* monoclinic HfO2 (P21/c), interstitial Ag, in its lowest form at each charge: HSE06 (remark: not checked against measurements) relaxation volume (charge state +3, electron reservoir at the VBM) 12.7 Å^3, relaxation volume of the defect with charge +3, electron chemical potential at the CBM 12.9 Å^3, biaxial strain coefficient of the formation energy ((001) plane, tensile strain positive) in charge state +3, Fermi energy at the valence-band maximum -205 meV/%, dE_f/dε (uniaxial stress ∥ [100], tensile ε > 0, q = +3, EF = E_VBM) -46 meV/%